At the r2SCAN level, Al₅MnY (P4/mmm) shows a nearest neighbours (Mn–Al) of 2.53 Å, a nearest neighbours (Al–Al) of 2.66 Å and a nearest neighbours (Y–Al) of 3.01 Å.